compound, symmetry, system, functional, remark, result
O(2×2)/Ru(0001) surface with hcp-site O at 1/4 ML coverage, -, "F atom (bonded to C) of intact adsorbed CF, coverage 0.99 per nm²", r2SCAN ΔSCF on r2SCAN+rVV10 geometries, "not checked against measurements; at best metastable, as a reacted form is lower", "F 1s binding energy shift relative to F bonded to H in gas-phase HF (work function of the adsorbate-free surface added) -3.40 eV; F 1s BE shift, initial-state part (adsorbate-free surface WF added, reference: F bonded to H in gas-phase HF) 1.74 eV; F 1s BE shift due to final-state effects, referenced to F bound to H in HF vapor (WF of the adsorbate-free surface added to the BE) -5.14 eV"
gas-phase silylation reaction Ti(N(CH3)2)4 + SiH2Cl2 → Ti(N(CH3)2)3(SiHCl2) + HN(CH3)2, -, -, ωB97M-V//ωB97X-D3(BJ), "not checked against measurements; part of the path wasn't followed, so the barrier may be higher", "TS enthalpy at 298 K relative to separated reactants (singlet pathway, step 2 of 2) 65.6 kJ mol⁻¹"
zinc-blende InP, F-43m, "interstitial C, neutral, 2 unpaired electrons", r2SCAN + T-matrix and Boltzmann transport, "this method missed its lab check; leaves out scattering by the defect's spin or reorientation; rough, as an atom is too loosely held to be harmonic", "lattice thermal conductivity at room temperature for a defect concentration of 1 × 10¹⁷ cm⁻³ 63.4 W m⁻¹ K⁻¹; κ_lat(300 K) at a defect concentration of 1×10¹⁸ cm⁻³ 58.3 W m⁻¹ K⁻¹; phonon thermal conductivity at room temperature and a defect density of 1 × 10¹⁹ cm⁻³ 42.5 W m⁻¹ K⁻¹; lattice thermal conductivity at room temperature for a defect concentration of 1 × 10²⁰ cm⁻³ 22.9 W m⁻¹ K⁻¹; κph (T = 300 K, n_def = 1 × 10²¹ cm⁻³) 10.5 W m⁻¹ K⁻¹"
polar orthorhombic Hf0.5Zr0.5O2(111) thin film (space group Pca2_1) with iridium (111) top and bottom electrodes shorted together, -, "10 cation planes thick, ordered alloy, fcc Ir strained to fit the film, abrupt single-domain model, polarization counted from cubic fluorite", RPBE on r2SCAN+rVV10 geometries, the same calculation in HSE06 missed its lab check, electron SBH at the interface on the tail side of the polarization vector 1.92 eV; n-type Schottky barrier with polarisation pointing towards the interface 2.06 eV; p-type SBH (polarization away from the interface) 2.20 eV; Φp (P pointing toward the interface) 2.06 eV
NO* on Al/Cu-terminated θ-CuAl2(101), -, 1.41 nm² cell, r2SCAN+rVV10//rev-vdW-DF2, not checked against measurements; at best metastable in rev-vdW-DF2, "adsorption energy per adsorbate averaged over the adlayer, 0.7 per square nanometre, negative if bound -3.08 eV"
Y-doped polar orthorhombic HfO2 (Pca2₁) with Y on 6.25% of cation sites and charge-compensating vacancies on 1.56% of O sites, -, "(001) film at +2% biaxial strain, one quasi-random Hf30Y2O63 cell, uniform polarization reversal through the tetragonal structure", r2SCAN+rVV10, "not checked against measurements; the tetragonal structure is no minimum here, so the path may pass by others", "polarization reversal barrier 58.3 meV per formula unit; energy of the polarization-reversed state with respect to the starting state, for a fixed dopant arrangement 16.0 meV per formula unit; spontaneous polarization Ps (half the switched charge along c) 42.2 μC/cm2"
single Zn adatom at an A-type step on Zn(0001), -, -, RPBE, the same calculation in r2SCAN+rVV10 missed its lab check on metal adatoms, "ΔE_ads at the bottom of the step, from the free atom (negative for exothermic adsorption) -0.58 eV"
amorphous InGaO_x (In/Ga = 3/1), -, "O atom (bonded to 4 In; 3.34 Å from the defect) at an O vacancy (charge 0; the missing O was bonded to 4 In; nearest metals In at 1.5 Å, In at 2.2 Å, In at 2.2 Å, In at 2.5 Å and In at 3.7 Å)", r2SCAN, not checked against measurements; a learned potential made the glass; with the core hole its sign may differ, "ΔEB(O 1s, initial state) with respect to the pristine-film O average 0.02 eV; initial-state chemical shift of the O 1s XPS binding energy from the same atom's defect-free value 0.13 eV"
BiSbTe3, P2/m, "Cd-on-Bi substitution, an ordered alloy", DD-RSH-CAM, this method missed its lab check, "maximum stable charge state, q_max 0.00 e; lowest value of q among the stable charge states -1 e"
HfO2, Pca21, "Ta on Hf's site, charge 0, spin 1/2, about C1 symmetry, nucleus: O with 1 Ta at 2.02 Å and 2 Hf at 2.13 to 2.15 Å, 2.02 Å from the atom with the most spin", DD-PBE0 on HSE06 geometries, the electron may be partly the host's own, ¹⁷O Fermi contact term 3.15 MHz; A_dip(¹⁷O) (A∥ = A_iso + 2A_dip) -3.13 MHz; CQ(¹⁷O) 2.51 MHz; atomic spin population (Voronoi partitioning) 0.038 electrons
the aqueous equilibrium [Cr(C2O4)(H2O)4]⁺ + C2O4²⁻ ⇌ [Cr(C2O4)2(H2O)2]⁻ + 2 H2O, -, "ligand, in any protonation state: oxalate", PBE0-D3(BJ)/SMD//B3LYP-D4 with 12 explicit outer waters, the same calculation in ωB97M-V/SMD missed its lab check; the method's mean absolute error on like measurements is 3.3 log units, binding constant expressed as log10 K at 25 °C 11.2
gaseous CrO2H(NMe2), -, name: (dimethylamido)hydridodioxochromium, ωB97M-V//ωB97X-D3(BJ), "not checked against measurements; unsure, as CCSD(T) disagrees", IE_v 9.99 eV
rock salt Al0.75Sc0.25N with P on 4.17% of the anion sites, -, "stress-free, one quasi-random Al36Sc12P2N46 cell", r2SCAN, the same calculation in r2SCAN+rVV10 missed its lab check, "energy difference from the wurtzite phase, E − E_wurtzite 287.8 meV per formula unit"
reaction Ni(tmeda)Cl2* → NiCl2* + tmeda* on Al/Ni-terminated NiAl(110) precovered with 6.1 Cl per nm², -, "1.64 nm² cell, tmeda: tetramethylethylenediamine", harmonic transition-state theory on rev-vdW-DF2, "this method missed its lab check on clean surfaces' barriers; the barrier may be too high, as the path starts above the reactants' lowest state; the search may have missed a lower arrangement of the layer; the path may rise further; any barrier to entering the layer is left out; only an estimate, as no saddle converged; may be too fast, as any rise to the separated fragments isn't counted", "log10 γ (reaction probability per gas-phase collision with the surface, no blocking by the layer, 300 °C) 0.0"
dicobalt silicide (Co2Si), Pnma, "random vacancies on the Co sublattice, 3.1 per 100 lattice sites, or 5% of the Co sites, begun with parallel moments", PBEsol, "any ferromagnetism of this host is weak, and may not be real", density of states at the Fermi level 0.87 states/(eV atom)
A-type lanthana, -, "Si-Hf pair (Si(La)–Hf(La)), charge +2, atom: O with 1 Si at 1.68 Å, 1 Hf at 2.17 Å and 2 La at 2.55 Å, 1.7 Å from the defect", PBEsol ΔSCF on r2SCAN geometries, such values missed their lab check, O 1s XPS chemical shift vs. the equivalent site in the defect-free crystal 1.54 eV; O 1s core-level shift with respect to the site-averaged pristine bulk value 1.67 eV
α-cristobalite SiO2(101) surface with 4.9 single silanol groups per nm², -, "band of the C-O stretch of O bonded to C and Hf (mixed with the rock of CH3 bonded to C; the lower in wavenumber of 2 such; 2 modes per cell) at the reacting site after the step O-H* + Hf(OiPr)4 → O-Hf(OiPr)3* + iPrOH, 1.6 nm² cell", rev-vdW-DF2, such values missed their lab check in r2SCAN+rVV10; the product may have lower forms, harmonic freq. (intensity-weighted avg.) 974 1/cm
monoclinic ZrO2, P21/c, "Nb on Zr's site next to interstitial O, charge -2, spin 1/2, about C1 symmetry, nucleus: Zr with 7 O at 2.05 to 2.38 Å, 3.42 Å from the atom with the most spin", HSE06, -, atomic spin population (Voronoi partitioning) 0.004 electrons; integrated s spin density inside the atomic PAW sphere 0.001 electrons; Nd↑ − Nd↓ in the atom's PAW sphere 0.003 electrons
otherwise H-passivated (110) surface of Si, -, "band of the Ge-H stretch of GeH2 bonded to Ge and Si (2 modes per cell) at the reacting site after the step Ge2H6(g) → Ge2H5* + H* (at two bonded surface atoms (bare Si and bare Si)), 1.3 nm² cell", rev-vdW-DF2, not checked against measurements; the product may have lower forms, IIR per cell (E ⊥ surface) 2.5 km/mol
"(111)-oriented CoSi2 with a bare surface ending in the atomic planes Si, Co, Si", -, "I atom (bonded to Hf, and to Co and Si of the surface; one of 2 alike) of intact adsorbed HfI4, coverage 0.91 per nm²", PBEsol ΔSCF on r2SCAN+rVV10 geometries, "not checked against measurements; at best metastable, as a reacted form is lower", I 3d5/2 binding energy shift relative to I bonded to Hf in gas-phase HfI4 (work function of the adsorbate-free surface added) -1.26 eV
gaseous SO2Br, -, name: bromodioxosulfur, binary-encounter-Bethe (BEB) theory on Hartree-Fock orbitals with an ωB97M-V threshold, this method missed its lab check, total electron-impact ionization cross section at the peak 8.31 Å²
tetragonal (P42/nmc) Hf0.5Zr0.5O2 doped with 12.5 at.% Ce (cation basis), -, "clamped to the polar phase's (111) plane at 0% biaxial strain, in its own lowest orientation, one quasi-random Hf14Zr14Ce4O64 cell", HSE06 on r2SCAN+rVV10 geometries, "not checked against measurements; the tetragonal cell is distorted, and is tetragonal only on average", "highest occupied state relative to that of the polar Pca2_1 film (anion alignment) -0.13 eV; CBM position referenced to the CBM of the polar Pca21 film, using anion alignment -0.03 eV"
a single Sn adatom on Ta(100), -, -, transition-state theory on PBEsol with r2SCAN+rVV10's prefactor, "the same calculation in r2SCAN+rVV10 missed its lab check on barriers; the prefactor is assumed, and may be tenfold off", adatom-surface atom exchange rate per path at 25 °C 1e-23 s⁻¹; adatom-surface atom exchange rate per path at 100 °C 1.4e-16 s⁻¹; adatom-surface atom exchange rate per path at 250 °C 2e-08 s⁻¹; adatom-surface atom exchange rate per path at 400 °C 0.00066 s⁻¹
amorphous InGaO_x (In/Ga = 1/5), -, "Ga atom (bonded to 4 O; 3.71 Å from the defect) at interstitial H (charge -1; as H on metal; nearest metals Ga at 1.5 Å, Ga at 2.7 Å, Ga at 2.8 Å, Ga at 2.9 Å and Ga at 3.1 Å)", r2SCAN, such values missed their lab check; a learned potential made the glass; usually not the lowest form at this charge, ⁷¹Ga quadrupolar coupling constant C_Q 19.0 MHz; asymmetry ηQ of the quadrupole coupling tensor 0.76